At the DD-RSH-CAM level, monoclinic Ca2NdTaO6 (space group P21) (remark: 4f levels left out) shows a calculated excess of the smallest direct bandgap over the fundamental bandgap at the DD-RSH-CAM level of 0.02 eV. At the time-dependent r2SCAN level, orthorhombic CuTiVS4 (space group Pmma) shows a main EELS peak energy (TDDFT) of 21.8 eV. According to r²SCAN, hexagonal Ca2Pt6Si (space group P63/mmc) has a formation enthalpy of -0.80 eV/atom. At the r²SCAN level, trigonal BaCa2MgSi2O8 (space group P-3) shows a formation enthalpy of -3.27 eV/atom. According to r²SCAN, C36 MgNi2 has a formation enthalpy of -0.17 eV/atom. Measurements on it find a formation enthalpy of -13.5 kcal/mol (298 K). According to DD-RSH-CAM with spin-orbit coupling, tetragonal Cd3BeS4 (space group I-42m) has a calculated excess of the smallest direct bandgap over the fundamental bandgap at the DD-RSH-CAM level of 0.00 eV. According to r2SCAN+U, melilite-type Ba2CuGe2O7 has a largest local moment of 0.72 μB, a spontaneous magnetization of 0.00 T and a FM stabilisation energy against the most favourable competing order of -2 meV per magnetic atom. According to r²SCAN, cubic K3SbS3 (potassium thioantimonite) (space group P213) has an atomic volume of 30.5 Å³ per atom. According to r2SCAN, intrinsic part, bands filled at 300 K, PdAu (space group I41/amd) has a spin Hall conductivity σ_SH from the r2SCAN meta-GGA of 493 ħ/e S/cm and a collinear spin Hall conductivity from r2SCAN with spins parallel to the spin current of 11 ħ/e S/cm. According to r2SCAN+rVV10, rhombohedral Sc3Rh4 (space group R-3) has an intermediate principal plasma energy normalized to the largest of 0.92, an α_sol (flat surface) of 41 %, a daylight transmittance at a film thickness of 10 nm of 29 %, a −Re(ε)/Im(ε) at a wavelength of 633 nm of 0.32, a reflectivity at 633 nm of 59 % and a reflectance contrast between polarisations at 633 nm of 5 points. According to r²SCAN, Mo11Cr5 (space group Pm) has an intermediate principal plasma energy normalized to the largest of 0.98, an α_sol (flat surface) of 36 %, a daylight transmittance at a film thickness of 200 nm of 0.00 %, a −Re(ε)/Im(ε) at a wavelength of 555 nm of 0.00, a reflectivity at 555 nm of 60 % and a reflectance contrast between polarisations at 555 nm of 1 points. At the r²SCAN level, a (10-1) slab of monoclinic Sr2GdBiO6 (space group P21/c) shows a surface energy of 1.14 J/m2.